compound; space group; method; result
Mn3SiW2; P6_3/mmc, hexagonal; r2SCAN meta-GGA; "gain of a non-collinear order over the lowest collinear one 0.0 meV per magnetic atom; gain of a non-collinear order with the crystal held 0.0 meV per magnetic atom; gain of a non-coplanar order over the lowest flat or collinear one 0.0 meV per magnetic atom; gain of the lowest order found, collinear or not, over the try's own 0.0 meV per magnetic atom; net moment per magnetic atom with spins free to turn 0.00 μB; magnetisation with spins free to turn 0.00 T"
Fe3GeRh4; P4/mmm, tetragonal; r2SCAN meta-GGA; "gain of a non-collinear order over the lowest collinear one 4.3 meV per magnetic atom; gain of a non-collinear order with the crystal held 4.6 meV per magnetic atom; gain of a non-coplanar order over the lowest flat or collinear one 0.0 meV per magnetic atom; gain of the lowest order found, collinear or not, over the try's own 4.3 meV per magnetic atom; lead of the lowest order, collinear or not, over parallel spins 6 meV per magnetic atom"
MnNiSi2; P21; r2SCAN meta-GGA; "gain of a non-collinear order over the lowest collinear one 0.0 meV per magnetic atom; gain of a non-collinear order with the crystal held 0.0 meV per magnetic atom; gain of a non-coplanar order over the lowest flat or collinear one 0.0 meV per magnetic atom; gain of the lowest order found, collinear or not, over the try's own 0.0 meV per magnetic atom; net moment per magnetic atom with spins free to turn 0.00 μB; magnetisation with spins free to turn 0.00 T"
Ca2MnPt2; Immm, orthorhombic; r2SCAN meta-GGA; "gain of a non-collinear order over the lowest collinear one 0.0 meV per magnetic atom; gain of a non-collinear order with the crystal held 0.0 meV per magnetic atom; gain of a non-coplanar order over the lowest flat or collinear one 0.0 meV per magnetic atom; gain of the lowest order found, collinear or not, over the try's own 0.0 meV per magnetic atom; net moment per magnetic atom with spins free to turn 0.00 μB; magnetisation with spins free to turn 0.00 T"